Computed values

compound & symmetry & theory & result \\
\hline
La3Rh2PdSn3 & P-62m & DFT (r2SCAN) & Pd 4d PDOS per atom integrated over occupied states 9.2; DOS-weighted average of E − E_F over occupied Pd 4d states -3.45 eV; Sn 5s PDOS per atom integrated over occupied states 1.3; DOS-weighted average of E − E_F over occupied Sn 5s states -7.46 eV; Sn 5p PDOS per atom integrated over occupied states 2.7; DOS-weighted average of E − E_F over occupied Sn 5p states -2.53 eV \\
C6H5O3PSn & Cc & r²SCAN+rVV10 & Sn 5s PDOS per atom integrated over occupied states 1.7; barycentre of the filled part of the Sn 5s band referenced to the valence band edge E_v -3.00 eV; Sn 5p PDOS per atom integrated over occupied states 1.1; barycentre of the filled part of the Sn 5p band referenced to the valence band edge E_v -2.82 eV; H 1s PDOS per atom integrated over occupied states 0.7; barycentre of the filled part of the H 1s band referenced to the valence band edge E_v -5.45 eV \\
Sc11Pt4In9 & Cmmm & DFT (r2SCAN) & In 5p PDOS per atom integrated over occupied states 2.5; DOS-weighted average of E − E_F over occupied In 5p states -2.69 eV \\
BaLa14Y & Amm2 & DFT (r2SCAN) & Y 4d PDOS per atom integrated over occupied states 1.8; DOS-weighted average of E − E_F over occupied Y 4d states -0.79 eV \\
triclinic C12H15ClN2O2S & #2 & r²SCAN+rVV10 & C 2p PDOS per atom integrated over occupied states 2.7; barycentre of the filled part of the C 2p band referenced to the valence band edge E_v -4.77 eV; H 1s PDOS per atom integrated over occupied states 0.7; barycentre of the filled part of the H 1s band referenced to the valence band edge E_v -5.50 eV; O 2p PDOS per atom integrated over occupied states 4.7; barycentre of the filled part of the O 2p band referenced to the valence band edge E_v -2.26 eV \\
rhombohedral Li8NpO6 & #148 & r²SCAN+U & Np 6d PDOS per atom integrated over occupied states 1.6; barycentre of the filled part of the Np 6d band referenced to the valence band edge E_v -4.09 eV; Np 5f PDOS per atom integrated over occupied states 3.8; barycentre of the filled part of the Np 5f band referenced to the valence band edge E_v -0.88 eV; O 2p PDOS per atom integrated over occupied states 5.2; barycentre of the filled part of the O 2p band referenced to the valence band edge E_v -3.14 eV \\
hexagonal AlClK6Te4 & #186 & r²SCAN+rVV10 & K 3p PDOS per atom integrated over occupied states 6.0; barycentre of the filled part of the K 3p band referenced to the valence band edge E_v -13.43 eV; Al 3p PDOS per atom integrated over occupied states 1.9; Te 5s PDOS per atom integrated over occupied states 1.7; barycentre of the filled part of the Te 5s band referenced to the valence band edge E_v -9.50 eV; Te 5p PDOS per atom integrated over occupied states 5.0 \\
Hf3Pd2Si3 & Cmcm & DFT (r2SCAN) & Hf 5d PDOS per atom integrated over occupied states 3.1; DOS-weighted average of E − E_F over occupied Hf 5d states -2.52 eV; Pd 4d PDOS per atom integrated over occupied states 9.2; DOS-weighted average of E − E_F over occupied Pd 4d states -4.45 eV; Si 3p PDOS per atom integrated over occupied states 3.0; DOS-weighted average of E − E_F over occupied Si 3p states -3.87 eV \\
Y2Ni2Zn3 & C2/m & DFT (r2SCAN) & Y 4d PDOS per atom integrated over occupied states 2.5; DOS-weighted average of E − E_F over occupied Y 4d states -2.28 eV; Ni 3d PDOS per atom integrated over occupied states 9.0; DOS-weighted average of E − E_F over occupied Ni 3d states -1.92 eV; Zn 3d PDOS per atom integrated over occupied states 9.9; DOS-weighted average of E − E_F over occupied Zn 3d states -7.39 eV \\
monoclinic IrPd2Sr8 & #12 & r²SCAN+rVV10 & Ir 5d PDOS per atom integrated over occupied states 9.0; DOS-weighted average of E − E_F over occupied Ir 5d states -1.76 eV; Pd 4d PDOS per atom integrated over occupied states 9.7; DOS-weighted average of E − E_F over occupied Pd 4d states -2.62 eV \\
rhombohedral Cu3Ir2 & #166 & DFT (r2SCAN) & Ir 5d PDOS per atom integrated over occupied states 7.9; DOS-weighted average of E − E_F over occupied Ir 5d states -3.84 eV; Cu 3d PDOS per atom integrated over occupied states 9.8; DOS-weighted average of E − E_F over occupied Cu 3d states -2.82 eV \\
orthorhombic Ir3Y3Zn & #63 & DFT (r2SCAN) & Y 4d PDOS per atom integrated over occupied states 2.0; DOS-weighted average of E − E_F over occupied Y 4d states -2.60 eV; Ir 5d PDOS per atom integrated over occupied states 8.2; DOS-weighted average of E − E_F over occupied Ir 5d states -2.62 eV; Zn 3d PDOS per atom integrated over occupied states 9.9; DOS-weighted average of E − E_F over occupied Zn 3d states -7.20 eV \\
Yb3B5O12 & Pmna & DFT (r2SCAN) & Yb 5d PDOS per atom integrated over occupied states 1.1; barycentre of the filled part of the Yb 5d band referenced to the valence band edge E_v -3.46 eV; Yb 4f PDOS per atom integrated over occupied states 13.1; barycentre of the filled part of the Yb 4f band referenced to the valence band edge E_v -1.39 eV; B 2p PDOS per atom integrated over occupied states 1.1; barycentre of the filled part of the B 2p band referenced to the valence band edge E_v -5.73 eV \\
V2O5 & P21/c & r²SCAN+rVV10 & V 3d PDOS per atom integrated over occupied states 2.9; barycentre of the filled part of the V 3d band referenced to the valence band edge E_v -3.25 eV; O 2p PDOS per atom integrated over occupied states 4.7; barycentre of the filled part of the O 2p band referenced to the valence band edge E_v -2.29 eV \\
hexagonal GaGeMn6 & #187 & DFT (r2SCAN) & Ge 4s PDOS per atom integrated over occupied states 1.5; DOS-weighted average of E − E_F over occupied Ge 4s states -9.56 eV; Ge 4p PDOS per atom integrated over occupied states 3.5; DOS-weighted average of E − E_F over occupied Ge 4p states -4.05 eV \\
triclinic copper tungstate & - & DFT (r2SCAN) & Cu 3d PDOS per atom integrated over occupied states 9.2; barycentre of the filled part of the Cu 3d band referenced to the valence band edge E_v -2.00 eV; W 5d PDOS per atom integrated over occupied states 3.1; barycentre of the filled part of the W 5d band referenced to the valence band edge E_v -4.91 eV; O 2p PDOS per atom integrated over occupied states 4.9; barycentre of the filled part of the O 2p band referenced to the valence band edge E_v -3.48 eV \\
rhombohedral B6HfO18Sr7 & #148 & DFT (r2SCAN) & Hf 5d PDOS per atom integrated over occupied states 1.8; barycentre of the filled part of the Hf 5d band referenced to the valence band edge E_v -4.06 eV; B 2p PDOS per atom integrated over occupied states 1.1; barycentre of the filled part of the B 2p band referenced to the valence band edge E_v -3.99 eV; O 2p PDOS per atom integrated over occupied states 5.1; barycentre of the filled part of the O 2p band referenced to the valence band edge E_v -2.35 eV \\
triclinic C12H17Cl3N2Pd & #2 & r²SCAN+rVV10 & N 2p PDOS per atom integrated over occupied states 3.3; barycentre of the filled part of the N 2p band referenced to the valence band edge E_v -4.92 eV; H 1s PDOS per atom integrated over occupied states 0.7; barycentre of the filled part of the H 1s band referenced to the valence band edge E_v -5.29 eV; Pd 4d PDOS per atom integrated over occupied states 8.8; barycentre of the filled part of the Pd 4d band referenced to the valence band edge E_v -1.29 eV \\
tetragonal Al4Cu3GaSr2 & #115 & DFT (r2SCAN) & Cu 3d PDOS per atom integrated over occupied states 9.7; DOS-weighted average of E − E_F over occupied Cu 3d states -3.29 eV; Ga 4s PDOS per atom integrated over occupied states 1.1; DOS-weighted average of E − E_F over occupied Ga 4s states -6.77 eV; Ga 4p PDOS per atom integrated over occupied states 2.6; DOS-weighted average of E − E_F over occupied Ga 4p states -3.04 eV \\
monoclinic lithium dysprosium tetraphosphate & #15 & DFT (r2SCAN) & Dy 5d PDOS per atom integrated over occupied states 1.1; barycentre of the filled part of the Dy 5d band referenced to the valence band edge E_v -3.27 eV; P 3p PDOS per atom integrated over occupied states 1.1; barycentre of the filled part of the P 3p band referenced to the valence band edge E_v -5.43 eV; O 2p PDOS per atom integrated over occupied states 5.0; barycentre of the filled part of the O 2p band referenced to the valence band edge E_v -2.57 eV \\
cubic CuGaIn & #216 & DFT (r2SCAN) & Ga 4s PDOS per atom integrated over occupied states 1.2; DOS-weighted average of E − E_F over occupied Ga 4s states -6.16 eV; Ga 4p PDOS per atom integrated over occupied states 2.2; DOS-weighted average of E − E_F over occupied Ga 4p states -3.41 eV \\
rhombohedral K4Pu3Se8Th & #166 & r²SCAN+rVV10 & K 3p PDOS per atom integrated over occupied states 6.0; DOS-weighted average of E − E_F over occupied K 3p states -15.13 eV; Th 6d PDOS per atom integrated over occupied states 2.3; Th 5f PDOS per atom integrated over occupied states 0.6; DOS-weighted average of E − E_F over occupied Th 5f states -3.09 eV; Pu 6d PDOS per atom integrated over occupied states 1.9 \\
orthorhombic La5O12Y3 & #24 & DFT (r2SCAN) & O 2p PDOS per atom integrated over occupied states 4.8; barycentre of the filled part of the O 2p band referenced to the valence band edge E_v -1.33 eV \\
Tl3MgHg2F9 & P-3m1 & DFT (r2SCAN) & Tl 6s PDOS per atom integrated over occupied states 1.9; barycentre of the filled part of the Tl 6s band referenced to the valence band edge E_v -2.07 eV; Tl 6p PDOS per atom integrated over occupied states 0.4; barycentre of the filled part of the Tl 6p band referenced to the valence band edge E_v -2.82 eV; Hg 5d PDOS per atom integrated over occupied states 9.9; barycentre of the filled part of the Hg 5d band referenced to the valence band edge E_v -3.93 eV \\
orthorhombic Al6Fe6Y & #71 & DFT (r2SCAN) & Y 4d PDOS per atom integrated over occupied states 2.5; DOS-weighted average of E − E_F over occupied Y 4d states -2.45 eV; Fe 3d PDOS per atom integrated over occupied states 6.8; DOS-weighted average of E − E_F over occupied Fe 3d states -2.39 eV; Al 3p PDOS per atom integrated over occupied states 2.4; DOS-weighted average of E − E_F over occupied Al 3p states -3.41 eV \\
trigonal CaClPSr & #156 & r²SCAN+rVV10 & P 3p PDOS per atom integrated over occupied states 5.0; barycentre of the filled part of the P 3p band referenced to the valence band edge E_v -0.57 eV; Cl 3p PDOS per atom integrated over occupied states 5.8; barycentre of the filled part of the Cl 3p band referenced to the valence band edge E_v -4.43 eV \\
orthorhombic GeTe3Y4 & #65 & r²SCAN+rVV10 & Y 4d PDOS per atom integrated over occupied states 2.1; Ge 4s PDOS per atom integrated over occupied states 1.4; DOS-weighted average of E − E_F over occupied Ge 4s states -8.58 eV; Ge 4p PDOS per atom integrated over occupied states 3.3; DOS-weighted average of E − E_F over occupied Ge 4p states -2.13 eV; Te 5s PDOS per atom integrated over occupied states 1.6 \\
orthorhombic IrLa4Rh2 & #43 & DFT (r2SCAN) & Ir 5d PDOS per atom integrated over occupied states 8.0; DOS-weighted average of E − E_F over occupied Ir 5d states -2.68 eV \\
monoclinic C4H12AgNS5 & #9 & r²SCAN+rVV10 & Ag 4d PDOS per atom integrated over occupied states 9.8; barycentre of the filled part of the Ag 4d band referenced to the valence band edge E_v -3.37 eV; C 2p PDOS per atom integrated over occupied states 3.0; barycentre of the filled part of the C 2p band referenced to the valence band edge E_v -6.93 eV; N 2p PDOS per atom integrated over occupied states 2.3; barycentre of the filled part of the N 2p band referenced to the valence band edge E_v -7.94 eV \\
tetragonal GeMnTe4Tl2 & #121 & r²SCAN+rVV10 & Tl 6s PDOS per atom integrated over occupied states 1.9; barycentre of the filled part of the Tl 6s band referenced to the valence band edge E_v -4.89 eV; Tl 6p PDOS per atom integrated over occupied states 1.2; Mn 3d PDOS per atom integrated over occupied states 5.4; barycentre of the filled part of the Mn 3d band referenced to the valence band edge E_v -3.15 eV; Ge 4s PDOS per atom integrated over occupied states 1.4 \\
YbO(OH) & P21/m & DFT (r2SCAN) & Yb 5d PDOS per atom integrated over occupied states 1.2; barycentre of the filled part of the Yb 5d band referenced to the valence band edge E_v -3.17 eV; Yb 4f PDOS per atom integrated over occupied states 13; barycentre of the filled part of the Yb 4f band referenced to the valence band edge E_v -1.47 eV; O 2p PDOS per atom integrated over occupied states 4.9; barycentre of the filled part of the O 2p band referenced to the valence band edge E_v -2.86 eV \\
cubic AlCrMnTi & #216 & DFT (r2SCAN) & Ti 3d PDOS per atom integrated over occupied states 3.0; DOS-weighted average of E − E_F over occupied Ti 3d states -1.58 eV; Cr 3d PDOS per atom integrated over occupied states 5.1; DOS-weighted average of E − E_F over occupied Cr 3d states -2.02 eV; Mn 3d PDOS per atom integrated over occupied states 5.9; DOS-weighted average of E − E_F over occupied Mn 3d states -1.85 eV \\